Computed values

Formula & Space group & Case & Theory & Remark & Result \\
\hline
tetragonal NbSnCrO₆ & P4₂nm & - & r²SCAN & - & largest atomic moment 2.41 μB; magnetisation 0.00 T; lead of parallel spins over the best other order -4 meV per magnetic atom \\
BaPtAu4 & P-6m2 & (21-32) surface & r²SCAN & - & surface energy 0.96 J/m2 \\
hexagonal RhScTe & P6₃mc & - & HSE & - & calculated least direct gap 0.28 eV; calculated band gap with spin-orbit coupling 0.00 eV \\
BaCu2O4 & Pnma & - & HSE & - & calculated least direct gap 3.19 eV \\
VS2 & P-62c & - & HSE & - & calculated least direct gap 0.97 eV \\
tetragonal In₇Cu₅ & P4/mbm & - & a learned potential, on a structure that the potential relaxed and DFT didn't & - & volume by a learned potential, on a structure that it relaxed and DFT didn't 19.67 Å³ per atom; formation energy by a learned potential, on a structure that it relaxed and DFT didn't 0.161 eV per atom; energy above rivals by a learned potential, on a structure that it relaxed and DFT didn't 215 meV per atom \\
orthorhombic Mn₈Ge & Cmcm & - & r²SCAN & - & net magnetic moment 0.00 μB/atom \\
cubic Ni₁₂TaSi₃ & Im-3m & - & r²SCAN & - & net magnetic moment 0.00 μB/atom \\
monoclinic TiSi₁₇N₂₄ & Pm & - & r²SCAN & - & energy above competing phases 26 meV/atom \\
triclinic Co₂Ni₇O₁₀ & P-1 & - & r2SCAN+U & - & bulk modulus 191 GPa \\
tetragonal Cu₄Rh₂Cs₂P₅ (001) surface & I4/mmm & - & GGA-PBEsol & - & surface energy 0.34 J/m2 \\
orthorhombic Ni₅Mn & Cmmm & - & r²SCAN & - & shear modulus 100 GPa; Young's modulus 257 GPa \\
trigonal Mn₄Zn₃N₈ & P3m1 & - & r²SCAN & the magnetic order is undecided & net magnetic moment 0.67 μB/atom \\
BaAc2Al2TiO9 & Cmmm & - & HSE & - & calculated band gap 4.03 eV \\
rhombohedral WBeN₂ (11-20) surface & R3m & - & r²SCAN & - & ionization energy 4.22 eV \\
ZrIr & Pnma & - & GGA-PBEsol & - & formation energy -0.85 eV/atom \\